Simulation summary

With r2SCAN, we obtain for hexagonal Zr2Zn2InGa (No. 187) an interband ε_2 at 0.5 eV of 35, an interband ε_2 at 0.75 eV of 26, an interband ε_2 at 1 eV of 28, an interband ε_2 at 1.25 eV of 26, an interband ε_2 at 1.5 eV of 21 and an interband ε_2 at 2 eV of 18.
Calculations on Sc5NiPd4 (P4/mmm) with r2SCAN yield an interband ε_2 at 0.5 eV of 10, an interband ε_2 at 0.75 eV of 11, an interband ε_2 at 1 eV of 16, an interband ε_2 at 1.25 eV of 8.9, an interband ε_2 at 1.5 eV of 6.0 and an interband ε_2 at 2 eV of 6.4.
Calculations on ScZrRuPd (F-43m) with r2SCAN yield an interband ε_2 at 3 eV of 11 and an interband ε_2 at 5 eV of 13.
With r2SCAN, we obtain for Sc3Mg (P4/mmm) an interband ε_2 at 0.5 eV of 75, an interband ε_2 at 0.75 eV of 42, an interband ε_2 at 1 eV of 29, an interband ε_2 at 1.25 eV of 21, an interband ε_2 at 1.5 eV of 19 and an interband ε_2 at 2 eV of 14.
Calculations on tetragonal La2PtAu3Ge4 (No. 115) with r2SCAN yield an interband ε_2 at 0.5 eV of 66, an interband ε_2 at 0.75 eV of 39, an interband ε_2 at 1 eV of 27, an interband ε_2 at 1.25 eV of 18, an interband ε_2 at 1.5 eV of 19 and an interband ε_2 at 2 eV of 19.
With r2SCAN, we obtain for Y2ScCu3Ga4 (P-4m2) an interband ε_2 at 0.5 eV of 67, an interband ε_2 at 0.75 eV of 38, an interband ε_2 at 1 eV of 32, an interband ε_2 at 1.25 eV of 32, an interband ε_2 at 1.5 eV of 27 and an interband ε_2 at 2 eV of 19.
With r2SCAN, we obtain for Rh3Zn2Ge (Cmmm) an interband ε_2 at 3 eV of 13 and an interband ε_2 at 5 eV of 5.1.
With r2SCAN, we obtain for tetragonal La4Cu2O (No. 139) an interband ε_2 at 3 eV of 8.4 and an interband ε_2 at 5 eV of 4.7.
Calculations on tetragonal La4SnTe3 (No. 139) with r2SCAN+rVV10 yield an interband ε_2 at 0.5 eV of 8.9, an interband ε_2 at 0.75 eV of 4.1, an interband ε_2 at 1 eV of 3.9, an interband ε_2 at 1.25 eV of 5.6, an interband ε_2 at 1.5 eV of 7.7 and an interband ε_2 at 2 eV of 8.3.
With r2SCAN, we obtain for tetragonal Ti3MoCo2 (No. 123) an interband ε_2 at 3 eV of 24 and an interband ε_2 at 5 eV of 11.
Calculations on trigonal CoNi2Sb6 (No. 162) with r2SCAN yield an interband ε_2 at 3 eV of 21 and an interband ε_2 at 5 eV of 6.0.
With r2SCAN, we obtain for Ni2PdCu6 (P-6m2) an interband ε_2 at 0.5 eV of 82, an interband ε_2 at 0.75 eV of 39, an interband ε_2 at 1 eV of 30, an interband ε_2 at 1.25 eV of 25, an interband ε_2 at 1.5 eV of 22 and an interband ε_2 at 2 eV of 15.
With r2SCAN, we obtain for orthorhombic Sc2Ag3In3 (No. 47) an interband ε_2 at 3 eV of 11 and an interband ε_2 at 5 eV of 7.1.
Calculations on monoclinic CaAu11In (No. 12) with r2SCAN yield an interband ε_2 at 3 eV of 7.6 and an interband ε_2 at 5 eV of 5.0.
Calculations on tetragonal Hf2In4Ga (No. 127) with r2SCAN yield an interband ε_2 at 3 eV of 18 and an interband ε_2 at 5 eV of 9.1.
With r2SCAN, we obtain for cubic Ti3SnO (No. 221) an interband ε_2 at 3 eV of 14 and an interband ε_2 at 5 eV of 8.1.
With r2SCAN, we obtain for AlB2-type CaGa2 an interband ε_2 at 3 eV of 11 and an interband ε_2 at 5 eV of 6.9.
With r2SCAN, we obtain for monoclinic La3Pt4Zn7 (No. 12) an interband ε_2 at 0.5 eV of 100, an interband ε_2 at 0.75 eV of 58, an interband ε_2 at 1 eV of 41, an interband ε_2 at 1.25 eV of 31, an interband ε_2 at 1.5 eV of 25 and an interband ε_2 at 2 eV of 18.
With r2SCAN, we obtain for tetragonal Ag2ZnSn (No. 123) an interband ε_2 at 0.5 eV of 26, an interband ε_2 at 0.75 eV of 18, an interband ε_2 at 1 eV of 26, an interband ε_2 at 1.25 eV of 28, an interband ε_2 at 1.5 eV of 19 and an interband ε_2 at 2 eV of 15.
With r2SCAN, we obtain for tetragonal Hf5Rh4Pd (No. 123) an interband ε_2 at 0.5 eV of 88, an interband ε_2 at 0.75 eV of 44, an interband ε_2 at 1 eV of 18, an interband ε_2 at 1.25 eV of 12, an interband ε_2 at 1.5 eV of 11 and an interband ε_2 at 2 eV of 6.7.
With r2SCAN, we obtain for orthorhombic Mo12Al3Si (No. 47) an interband ε_2 at 3 eV of 24 and an interband ε_2 at 5 eV of 14.
Calculations on tetragonal Sc5SiS4 (No. 87) with r2SCAN yield an interband ε_2 at 0.5 eV of 19, an interband ε_2 at 0.75 eV of 6.6, an interband ε_2 at 1 eV of 3.4, an interband ε_2 at 1.25 eV of 2.2, an interband ε_2 at 1.5 eV of 2.5 and an interband ε_2 at 2 eV of 5.8.
With r2SCAN, we obtain for orthorhombic Y2Au3Al4Si2 (No. 65) an interband ε_2 at 0.5 eV of 75, an interband ε_2 at 0.75 eV of 48, an interband ε_2 at 1 eV of 30, an interband ε_2 at 1.25 eV of 27, an interband ε_2 at 1.5 eV of 24 and an interband ε_2 at 2 eV of 13.
With r2SCAN, we obtain for cubic NiIn4 (No. 229) an interband ε_2 at 0.5 eV of 53, an interband ε_2 at 0.75 eV of 40, an interband ε_2 at 1 eV of 23, an interband ε_2 at 1.25 eV of 17, an interband ε_2 at 1.5 eV of 16 and an interband ε_2 at 2 eV of 13.
Calculations on Sr2Ir3As4 (Fmmm) with r2SCAN yield an interband ε_2 at 3 eV of 19 and an interband ε_2 at 5 eV of 7.9.
With r2SCAN, we obtain for monoclinic Mg2Pd8Sn (No. 12) an interband ε_2 at 0.5 eV of 74, an interband ε_2 at 0.75 eV of 47, an interband ε_2 at 1 eV of 35, an interband ε_2 at 1.25 eV of 26, an interband ε_2 at 1.5 eV of 24 and an interband ε_2 at 2 eV of 17.
With r2SCAN, we obtain for MgZn (Cmmm) an interband ε_2 at 0.5 eV of 67, an interband ε_2 at 0.75 eV of 93, an interband ε_2 at 1 eV of 73, an interband ε_2 at 1.25 eV of 55, an interband ε_2 at 1.5 eV of 33 and an interband ε_2 at 2 eV of 17.
With r2SCAN, we obtain for La2Cu2AsO2Te (P4mm) an interband ε_2 at 3 eV of 3.9 and an interband ε_2 at 5 eV of 6.0.
Calculations on hexagonal YCu2Sn (No. 194) with r2SCAN yield an interband ε_2 at 0.5 eV of 25, an interband ε_2 at 0.75 eV of 30, an interband ε_2 at 1 eV of 22, an interband ε_2 at 1.25 eV of 18, an interband ε_2 at 1.5 eV of 12 and an interband ε_2 at 2 eV of 12.
Calculations on orthorhombic SrAgZn2Al (No. 44) with r2SCAN yield an interband ε_2 at 0.5 eV of 44, an interband ε_2 at 0.75 eV of 21, an interband ε_2 at 1 eV of 33, an interband ε_2 at 1.25 eV of 34, an interband ε_2 at 1.5 eV of 29 and an interband ε_2 at 2 eV of 16.
With r2SCAN, we obtain for orthorhombic Ca2Au3Ga (No. 25) an interband ε_2 at 3 eV of 6.9 and an interband ε_2 at 5 eV of 5.4.
Calculations on orthorhombic La2Ag5Zn5 (No. 47) with r2SCAN yield an interband ε_2 at 0.5 eV of 90, an interband ε_2 at 0.75 eV of 60, an interband ε_2 at 1 eV of 37, an interband ε_2 at 1.25 eV of 24, an interband ε_2 at 1.5 eV of 20 and an interband ε_2 at 2 eV of 15.